Calculated properties

Calculations on a vacancy of Ge in rutile GeO2 in P42/mnm (charge -1, spin 1/2, about Cs symmetry, nucleus: Ge with 6 O at 1.73 to 2.03 Å, 2.86 Å from the atom with the most spin) with HSE06 (remark: the state is in doubt) yield a germanium-73 quadrupole coupling constant (QCC) of 49.8 MHz, an asymmetry parameter η of 0.17, an integrated spin magnetization in the atom's Voronoi volume of -0.002 electrons, a l = 0 projected spin population in the atom's PAW sphere of -0.001 electrons and an integrated p spin density inside the atomic PAW sphere of -0.002 electrons.